Computed values

MgB2GeO6 (R-3), +3% shear strain between [1-100] and [0001] by LDA => hole mass (harmonic mean over directions) 1.512 m_e, energy relative to the unstrained cell 1.931 meV/atom, shear stress 2.416 GPa
orthorhombic Sr3Cu2O5 (Immm) by PBEsol => formation energy -2.0 eV/atom
WTi2S2Se4 (P3m1), -1% biaxial strain in the (0001) plane by PET-OMat-S+D3(BJ) (machine-learned potential) => energy relative to the unstrained cell 2.647 meV/atom, mean in-plane stress, positive in tension -2.124 GPa
trigonal HfTiBr6 (P-31m), +1.5% biaxial strain in the (11-20) plane by r2SCAN+D3(BJ) => volume 30 Å³/atom